## Tb₂Ta₃Si₄ [P2₁/c]
r2SCAN, from the elastic constants results
vL (polycrystal): 5.46 km s⁻¹
S-wave velocity VS of the polycrystalline aggregate: 3.26 km s⁻¹
ΘD (elastic): 411 K